Compound	Symmetry	Case	Theory	Remark	Result
HfO$_2$(001) (monoclinic, hydroxylated, bridging OH at 7.6 nm⁻²)	-	surface Hf atom (bonded to 6 O, and to O of the adsorbate; 1.1 Å below the adsorbate-free surface's top heavy atom) beside intact adsorbed EtOH, coverage 0.95 × 10¹⁴ cm⁻²	PBEsol ΔSCF on r²SCAN+rVV10 geometries	its lab check passed, but had no case like this; less sure for a transition metal in a compound	Hf 4f7/2 binding energy shift relative to the substrate peak 0.06 eV
alpha-quartz GeO2	P3121	Al on Ge's site next to F on O's site, charge -1, spin 1/2, about C1 symmetry, nucleus: O with 1 Ge at 1.71 Å and 1 Al at 1.74 Å, 3.23 Å from the atom with the most spin	DD-PBE0 on HSE06 geometries	this charge is never the stable one	isotropic part of the ¹⁷O hyperfine tensor -23.2 MHz; ¹⁷O anisotropic HFCC A$_{aniso}$ (A∥ = A$_{iso}$ + 2A_aniso) -1.17 MHz; e²qQ/h for ¹⁷O -6.82 MHz; ∫(ρ↑ − ρ↓) dV over the atom's Voronoi cell 0.021 electrons
amorphous Ga2O3	-	Ga atom (with a share of the trapped electrons; neighbours O at 1.88, 1.89 and 1.95 Å; nearest metal Ga at 2.41 Å; 2.83 Å from the defect) at interstitial H (charge -1; as a hydroxyl; nearest metals Ga at 2.4 Å, Ga at 2.6 Å, Ga at 2.8 Å, Ga at 2.8 Å and Ga at 2.9 Å)	HSE06 on r²SCAN geometries	such values missed their lab check; a learned potential made the glass; metals trap two of the electrons	⁷¹Ga C_Q 22.9 MHz; quadrupolar asymmetry 0.79
GaN	-	Ru$_{Ga}$ defect, charge +2, spin 1/2, about Cs symmetry, nucleus: Ga with 4 N at 1.92 to 2.03 Å, 3.2 Å from the atom with the most spin, mean of 2 alike	PBEsol on HSE06 geometries	-	⁶⁹Ga quadrupolar coupling constant C$_Q$ 26.2 MHz; ∫(ρ↑ − ρ↓) dV over the atom's Voronoi cell 0.004 electrons
α-cristobalite SiO$_2$(101) with a single-silanol density of 4.9 nm⁻²	-	band of the O-H stretch of weakly hydrogen-bonded OH bonded to Si (the higher in wavenumber of 2 such; 2 modes per cell) at the reacting site before the step Hf-O-H* + HfCl4 → Hf-O-HfCl3* + HCl (earlier: HfCl4 binds at O-H and loses Cl as HCl, then H2O replaces the grafted group's Cl with OH, releasing HCl (three times)), 1.6 nm² surface cell	DFT (PBEsol)	-	average length of the stretching bonds 0.978 Å
Si3H8 adsorbed on Si-terminated PtSi(011) (axes b < a < c) precovered with 3.8 CH3 per nm²	-	1.58 nm² cell	rev-vdW-DF2	-	net QTAIM charge on the adsorbate -0.04 e; Δφ on adsorption 0.08 eV; maximum harmonic vibrational wavenumber of the adsorbate 2157 cm^-1
bare hexagonal La2O3(0001)	-	S atom (in C2H5S; bonded to C, and to 3 La of the surface) of reacted EtSH (split into C2H5S (on La) and H (on O)), coverage 0.83 per nm²	HSE06 ΔSCF on r²SCAN+rVV10 geometries	its lab check passed, but had no case like this; other products may be lower; a little less sure, as it converged slowly	S 2p3/2 binding energy (referenced to the vacuum level of the adsorbate-free surface, calibrated to one measured line) 165.80 eV
amorphous indium gallium oxide with an atomic In:Ga ratio of 1:1	-	O atom (bonded to 4 In at 2.10 to 2.59 Å), pristine structure from quench run 5	r2SCAN meta-GGA	such values missed their lab check; a learned potential made the glass	C_Q(¹⁷O) 4.54 MHz; quadrupolar asymmetry 0.49
amorphous InGaZnO$_4$ with a surface OH density of 6.9 nm⁻²	-	band of the C-C stretch of CH3 bonded to C (one mode per cell) at the reacting site before the step O-H* + O-ZnEt* → (O)2Zn* + C2H6 (earlier: ZnEt2 binds at O-H and loses Et as C2H6), 1.2 nm² surface cell	DFT (PBEsol)	such values missed their lab check in r2SCAN+rVV10; one small patch, and a learned potential made the glass	ω$_{harm}$ 1015 cm^-1
Si	-	Al$_{Si}$–Al$_{Si}$ center, total spin moment of 0 μB in the 0 charge state and 1 μB in the -1 charge state	HSE06 hybrid DFT	-	acceptor ionization energy (0/−) 0.47 eV; E$_c$ − ε(0/−) 0.66 eV
amorphous indium zinc oxide with an atomic In:Zn ratio of 1:3	-	In atom (with a share of the trapped electrons; neighbours O at 2.08, 2.09 and 2.17 Å; nearest metal In at 3.04 Å; 1.5 Å from the defect) at an O vacancy (charge 0; the missing O was bonded to 2 In and 2 Zn; nearest metals In at 1.5 Å, In at 2.0 Å, Zn at 2.5 Å, Zn at 2.9 Å and Zn at 3.0 Å)	LAK on r²SCAN geometries	such values missed their lab check, which had only other elements; a learned potential made the glass; includes a lasting rearrangement of the glass	C_Q(¹¹⁵In) 239 MHz; quadrupolar asymmetry 0.14
hydroxylated monoclinic ZrO2(-111), with 4.5 bridging OH per nm²	-	C atom (bonded to H, O and 2 C) of intact adsorbed AlMe2(OiPr), coverage 0.75 per nm²	r²SCAN ΔSCF on r²SCAN+rVV10 geometries	not checked against measurements; a bond of the surface opens	C 1s binding energy shift relative to C bonded to H, O and 2 C in gas-phase AlMe2(OiPr) -0.92 eV; initial-state part of the C 1s shift (relative to C bonded to H, O and 2 C in gaseous AlMe2(OiPr)) 0.28 eV; final-state (screening) contribution to the C 1s core-level binding-energy shift relative to C bonded to H, O and 2 C in gaseous AlMe2(OiPr) -1.20 eV
NiSi	Pnma	MnP-type, b < a < c, uniaxial strain perpendicular to (001), transverse lattice vectors fixed	DFT (PBEsol)	the structure may change to another form before the highest stress; not well converged with the k-mesh, so an early peak may not be real; past the first instability in r2SCAN	true stress at 23.2% elongation 22.5 GPa; true stress at 24% elongation 23.3 GPa; true stress at 24.8% elongation 24.0 GPa; true stress at 25.5% elongation 24.7 GPa; true stress at 27% elongation 26.1 GPa; true stress at 30% elongation 28.8 GPa
3C-SiC	F-43m	Au on Si's site, net spin 2 μB at charge +1 and 3 μB at charge 0	r²SCAN + one-dimensional multiphonon theory with HSE06 coupling	other routes probably dominate; such values missed their lab check badly, and real capture can be far faster	electron capture cross-section σ$_n$ at 300 K via direct multiphonon emission, defect charge q = +1 before capture 5.7e-21 cm²
bare Ru(0001) surface	-	band of the antisymmetric Ru-O stretch of O bonded to three Ru (2 modes per cell) at the reacting site after the step OMe* → O* + CH3* (earlier: OMe is adsorbed alone), 1.0 nm² surface cell	r²SCAN+rVV10	such values missed their lab check in r2SCAN+rVV10; the product may have lower forms	intensity-weighted average harmonic wavenumber 428 cm^-1; ν̃_harm with H replaced by ²H 428 cm^-1
amorphous indium gallium oxide with an atomic In:Ga ratio of 2:1	-	O atom (bonded to 3 In; 3.31 Å from the defect) at an O vacancy holding one H (charge +1; as H on metal; the missing O was bonded to 1 In and 2 Ga; nearest metals In at 1.6 Å, Ga at 1.9 Å, Ga at 3.2 Å, In at 3.2 Å and Ga at 3.3 Å)	LAK on r²SCAN geometries	such values missed their lab check; a learned potential made the glass; includes a lasting rearrangement of the glass	C_Q(¹⁷O) 4.84 MHz